crystal; symmetry; system; method; largest lasting magnetic moment of any d shell in the paramagnetic regime [μ_B]; largest instantaneous d-electron local moment [μ_B]
MnFe2Al3 intermetallic; P4/mmm, tetragonal; at 8 GPa; PBEsol+DMFT; 2.085; 2.636